Calculated properties

Within DFT-PBEsol, GeSi₂C₂Sn [P3m1, no. 156] is found to have a formation energy of 0.38 eV atom⁻¹. A neutral vacancy on the Al sublattice (site 2 of 2) in ScInAl₂O₆ [R3, no. 146] (40-atom supercell, elemental reference states) was studied in DFT-PBE, where its E_form equals 11.69 eV. Within DFT (LDA), TaNbSb2 [Imm2] is found to have a lattice parameter a of 3.666 angstrom, a b-axis length of 3.689 angstrom, a c lattice constant of 12.05 angstrom, a mass per unit volume of 10.54 g/cm^3, a mean nearest-neighbour distance of 2.759 angstrom and a min. internuclear distance of 2.756 angstrom. Within DFT (LDA), the (101) face of LaMn₂Si₂ [I4/mmm, no. 139] (7.4-Å-thick slab) is found to have an electronic density of states near the Fermi level (within about 0.2 eV) of 0.823 states/eV per atom, a spin polarization near E_F of -5.23 % and a maximum atom-resolved spin moment of 3.029 μ_B. TaAsBr [R3m] was studied in PBE+D3(BJ), where its formation energy equals -0.39 eV atom⁻¹. Within DFT-PBEsol, Hf2ZrAl [Pmm2] is found to have a mass per unit volume of 9.722 g/cm^3, a mean nearest-neighbour distance of 3.012 angstrom, a Zr–neighbour distance averaged over the 12 closest atoms of 3.070 angstrom and an Al–neighbour distance averaged over the 12 closest atoms of 3.056 angstrom. As measured, undoped CuAl0.5Ga0.5Se2 (alloy) has a band gap of 2.21 eV (single crystal, 10 K, from A exciton series, wavelength-modulated reflectivity). Within DFT-PBE, a Mn atom occupying a Cu lattice site (site 2 of 2) in Cu₂GaAlSe₄ [I4̄, no. 82] (1 in every 8 substituted) (remark: doubtful: the moment doesn't fit the electron count, so bands are partly filled on this k-mesh) is found to have a calculated largest E_g near the Fermi energy of 0.281 eV and a calculated electronic gap between occupied and empty levels of 0.000 eV. Within PBE+D3(BJ), ZrTi₂SnTe₈ [P2/m, no. 10] is found to have a lattice parameter a of 6.373 angstrom, a b-axis length of 7.819 angstrom and a c lattice constant of 6.763 angstrom. Within DFT-PBE, In₂GaAs₂Sb [P3̄m1, no. 164] (-0.8% biaxial strain in the (0001) plane, indexed on the ordered cell) is found to have a lattice parameter a of 3.965 angstrom and a c lattice constant of 10.52 angstrom. The (11-20) surface of Ga3AlAs4 [P3m1] (10.0 Å film) was studied in DFT-PBEsol, where its electron affinity χ equals 3.98 eV. Within DFT-r2SCAN, an As atom occupying a Ge lattice site in ordered Ge₀.₁₂₅Si₀.₈₇₅ [Amm2, no. 38] (1 in every 4 substituted) is found to have a lattice parameter a of 3.864 angstrom, a b-axis length of 7.720 angstrom, a c lattice constant of 10.91 angstrom, a mean dopant–neighbour distance over the 4 closest atoms of 2.424 angstrom and a volume change per atom of -0.304 %. Within DFT-PBEsol, As substituting for C in Ge5C [P-62m] (16.7% As) (remark: doubtful) is found to have an electronic density of states near the Fermi level (within about 0.4 eV) of 0.143 states/eV per atom. Within PBE+D3(BJ), a 2D sheet of AgAlCl₄ [C2/m, no. 12] (3L) is found to have an energy of cleavage of 0.22 J m-2. A 2D sheet of PbSnI₆ [R3, no. 146] (2L) was studied in r2SCAN+D3(BJ), where its valence band maximum below the vacuum level equals 6.39 eV. Within DFT-PBEsol, the (010) surface of HfZrTiN3 [Imm2] (8.9 Å film) is found to have a mean nearest-neighbour distance of 2.127 angstrom, a film thickness (nucleus to nucleus) of 6.780 angstrom and a min. internuclear distance of 2.038 angstrom. Within SevenNet-0 (machine-learned potential), a Ba atom occupying a Cs lattice site in rock-salt CsCl [Fm3̄m, no. 225] (1 in every 16 substituted) is found to have a ΔE_sub of -1.87 eV.